Simulation summary

transition-state theory on rev-vdW-DF2//r2SCAN+rVV10 predicts that the reaction Si2H6(g) → SiH3* + SiH3* (dissociative adsorption) at two bonded surface atoms (bare Si and bare Si) on otherwise H-saturated Si(110) (lateral cell area of 1.25 nm²) (remark: r2SCAN+rVV10 missed its lab check on barriers) has a log10(rate/s⁻¹) per free site from the gas at 1 Torr, 400 °C of 1.8, a log10(rate/s⁻¹) per free site from the gas at 1 Torr, 600 °C of 1.8, a log10(rate/s⁻¹) per free site from the gas at 1 Torr, 800 °C of 1.9, a log10(rate/s⁻¹) per free site from the gas at 1 Torr, 1000 °C of 2.0, a log10(k/s⁻¹) from the adsorbed state at 400 °C of 9.6 and a log10(k/s⁻¹) from the adsorbed state at 600 °C of 10.2. transition-state theory on r2SCAN+rVV10 predicts that the etch step (*O)2GeF2 + HCl(g) → (*O)GeClF2 + *OH (HCl breaking the Ge-O back bond; once the site has reacted with 1 HF; Ge in place of the reacting Si atom) on α-cristobalite SiO2(101) at a single-silanol coverage of 4.9 groups/nm² (1.63 nm² slab model) (remark: this method missed its lab check on barriers) has a log10(r/s⁻¹) for barrier crossing per vacant site from the gas at 1 Torr and 25 °C of -5.4, a log10(r/s⁻¹) for barrier crossing per vacant site from the gas at 1 Torr and 250 °C of -2.1, a log10(r/s⁻¹) for barrier crossing per vacant site from the gas at 1 Torr and 600 °C of -0.2, a log10(k/s⁻¹) for barrier crossing from the adsorbed state at 25 °C of -2.2, a log10(k/s⁻¹) for barrier crossing from the adsorbed state at 250 °C of 4.0 and a log10(k/s⁻¹) for barrier crossing from the adsorbed state at 600 °C of 7.2. transition-state theory on HSE06-D3(BJ)//r2SCAN+rVV10 with a ωB97M-V cluster correction predicts that the reaction H(g) + Cl* → HCl(g) (abstraction by a radical) at a surface Si atom on Cl-covered Si0.5Ge0.5(001)-2×1, strained to the lattice of Si (−2.0%) (2.36 nm² cell) (remark: r2SCAN+rVV10 missed its lab check on barriers; one random arrangement of the alloy) has a log10(rate/s⁻¹) per free site from the gas at 1 Torr, 400 °C of 1.9, a log10(rate/s⁻¹) per free site from the gas at 1 Torr, 600 °C of 2.9, a log10(rate/s⁻¹) per free site from the gas at 1 Torr, 800 °C of 3.5 and a log10(rate/s⁻¹) per free site from the gas at 1 Torr, 1000 °C of 3.9.